Calculated properties

wurtzite GaN, Cd–F complex (Cd_{Ga}–F_{i}), charge -1, C1 but nearly Cs symmetry, local vibrational mode: the 6th highest of 8, in a phonon gap / DFT (r2SCAN) / fraction of the mode's kinetic energy localized on the defect's F atom: 0.56 / mode kinetic energy fraction on N at 2.27 Å from the defect's F: 0.25 / mode kinetic energy fraction on N at 2.34 Å from the defect's F: 0.03 / mode kinetic energy fraction on N at 2.42 Å from the defect's F: 0.03 / inclination to the c axis of the motion of the fluorine atom in the defect: 85 degrees
zincblende InP in F-43m, no. 216, Be–P complex (Be_{In}–P_{In}), charge +1, Cs symmetry, local vibrational mode: the 14th highest of 14 found about its light atoms, in a phonon gap / DFT (r2SCAN) (remark: further local modes may be missing; the cell may be too small) / fraction of the mode's kinetic energy localized on the defect's P atom: 0.23 / E_kin(atom)/E_kin(mode) for P at 2.27 Å from the defect's P (higher ratio of 2 such atoms): 0.14 / fraction of the mode's kinetic energy on one P atom 2.29 Å from the defect P atom: 0.10 / E_kin(atom)/E_kin(mode) for P at 2.27 Å from the defect P (smaller ratio of 2 such atoms): 0.08 / fraction of the mode's kinetic energy on one P atom 2.28 Å from the defect P atom: 0.07 / fraction of the mode's kinetic energy localized on the defect's Be atom: 0.04